{"formula": "PtNi5", "sg": "P-62m", "xc": "MS-B86bl", "density of states within about 0.2 eV of the Fermi level [states/eV per atom]": 1.133, "spin polarisation near the Fermi level [%]": -71.81, "largest spin moment on one atom [μB]": 0.781}
{"formula": "F6 Li1 Os1", "sg": "#148", "xc": "DFT-PBEsol", "net magnetic moment [μB/atom]": 0.38}
{"formula": "In1 Pd2 Sr1", "sg": "#51", "xc": "DFT-PBEsol", "volume [Å³/atom]": 22.1}
{"formula": "Ag1 B1 Pt1", "sg": "#164", "case": "uniaxial strain ε = -3% along [112̄0]", "xc": "r2SCAN+D3(BJ)-ATM+SOC", "remark": "doubtful: the cells may differ in a second way, such as a distortion that only some of them made, so their differences needn't come from the stated change", "density of states within about 0.4 eV of the Fermi level [states/eV per atom]": 0.351}